First-principles data

| Compound | Symmetry | Functional | Surface energy per unit area [J/m^2] |
|---|---|---|---|
| PdTe5 (01-13) surface | P-3m1, #164 | r2SCAN | 0.19 |